Computed values

DFT-LDA run on a bilayer of WSSe (S-W-Se from the bottom) on WSSe (Se-W-S from the bottom) in AbA AbA stacking, at +4% biaxial strain, sites lettered from the bottom, anions in capitals (remark: not checked against measurements) finished: energy relative to AbA BcB stacking = 81.31 meV per unit cell, interlayer spacing between the facing atomic planes = 3.643 Å
HSE06-D3(BJ) on r2SCAN+rVV10 geometries run on a bilayer of H-MoSeTe (Se-Mo-Te from the bottom) on H-MoSeTe (Te-Mo-Se from the bottom) in AbA AbA stacking, sites lettered from the bottom, anions in capitals (remark: not checked against measurements; sensitive to the layer spacing, which this method didn't relax) finished: energy relative to AbA BcB stacking = 159.88 meV per unit cell